Computed values

Within DFT-HSE06, USeTe (space group Pnma) (remark: doubtful: it includes the strain energy of another functional's geometry) is found to have an energy of formation of -1.50 eV per atom.

IrRh3 intermetallic (space group Pm-3m) was studied in mBEEF (remark: doubtful: it includes the strain energy of another functional's geometry), where its energy of formation equals 0.01 eV per atom.

Within DFT-HSE06, Fe5CoPt4 intermetallic (space group Pmmm) (remark: doubtful: it includes the strain energy of another functional's geometry) is found to have an energy of formation of -0.42 eV per atom.

the hafnium titanium germanide HfTiGe (space group I4/mmm) was studied in DFT-PBEsol, where its energy of formation equals -0.73 eV per atom.

Within DFT-HSE06, the gold antimonide Au3Sb2 (space group P-3m1) (remark: doubtful: it includes the strain energy of another functional's geometry) is found to have an energy of formation of 0.08 eV per atom.

Within DFT-PBEsol, the lanthanum titanium antimonide LaTiSb2 (space group P4/nmm) is found to have an energy of formation of -0.83 eV per atom.

Within DFT-HSE06, the zinc cadmium tin oxide ZnCdSn2O6 (space group R3) is found to have an energy of formation of -1.50 eV per atom.

Within DFT-HSE06, Ag2Cu3 intermetallic (space group P4/mmm) (remark: doubtful: it includes the strain energy of another functional's geometry) is found to have an energy of formation of 0.06 eV per atom.

Within SCAN+rVV10, Zr2IClBr4 (space group Amm2) is found to have an energy of formation of -1.76 eV per atom.

the calcium bismuth oxide CaBiO3 (space group P2_1/c) was studied in DFT (LDA) (remark: doubtful: it includes the strain energy of another functional's geometry), where its energy of formation equals -2.21 eV per atom.

the lanthanum tin selenide LaSnSe (space group I4/mmm) was studied in DFT-r2SCAN, where its energy of formation equals -1.54 eV per atom.

Within DFT-HSE06, the scandium bismuth oxide Sc2BiO (space group P4/nmm) (remark: doubtful: it includes the strain energy of another functional's geometry) is found to have an energy of formation of -1.94 eV per atom.

BaAg2Al (space group P63/mmc) was studied in DFT-HSE06 (remark: doubtful: it includes the strain energy of another functional's geometry), where its energy of formation equals -0.24 eV per atom.

Within DFT-PBEsol, the hafnium tantalum antimonide Hf4TaSb4 (space group I4/m) is found to have an energy of formation of -0.44 eV per atom.

Within DFT-PBEsol, Co3Pd4Ni intermetallic (space group P-6m2) is found to have an energy of formation of 0.08 eV per atom.

Within DFT-HSE06, ZrNiAl-type RuScSi (remark: doubtful: it includes the strain energy of another functional's geometry) is found to have an energy of formation of -1.10 eV per atom.

Within DFT (LDA), Cd2Ag3CuGe2Se4Te4 (space group P1) (remark: doubtful: it includes the strain energy of another functional's geometry) is found to have an energy of formation of -0.07 eV per atom.

Within DFT (LDA), the zirconium titanium nickel silicide ZrTiNi4Si12 (space group C2/m) (remark: doubtful: it includes the strain energy of another functional's geometry) is found to have an energy of formation of -0.35 eV per atom.

Within DFT-PBEsol, Tl4In3GaC6 (space group Pm) is found to have an energy of formation of 1.25 eV per atom.

Within SevenNet-l3i5+D3(BJ) (machine-learned potential), the calcium magnesium oxide Ca2MgO3 (space group Immm) is found to have an energy of formation of -2.93 eV per atom.

the palladium boride Pd2B (space group Pnnm) was studied in vdW-DF (remark: doubtful: it includes the strain energy of another functional's geometry), where its energy of formation equals -0.19 eV per atom.

the molybdenum tungsten iron silicide MoWFe6Si4 (space group I4/mmm) was studied in DFT-PBEsol, where its energy of formation equals -0.43 eV per atom.

YHf4Ru5 intermetallic (space group P4/mmm) was studied in vdW-DF2 (remark: doubtful: it includes the strain energy of another functional's geometry), where its energy of formation equals -0.72 eV per atom.

Within DFT-PBEsol, RuRhNi2Cu8 intermetallic (space group I4/mmm) is found to have an energy of formation of 0.11 eV per atom.